DFT results

Compound, System, Functional, Remark, "Coverage-induced shift of the transition-state energy from its clean-surface value, both relative to the gas phase [eV]"
reaction Ru(CH2CHCHCH2)(PhEt)* → Ru(CH2CHCHCH2)* + PhEt* on Ru(10-15) precovered with 5.9 O per nm², "1.69 nm² cell, PhEt: ethylbenzene", r²SCAN+rVV10//rev-vdW-DF2, "the same calculation in rev-vdW-DF2 missed its lab check on clean surfaces' barriers; the layer rearranges into a higher form than its reference, and a lower one may exist; the search may have missed a lower arrangement of the layer; a lower path, on which other bonds change too, may exist; the clean surface's value is doubtful; only an estimate, as no saddle converged", 2.22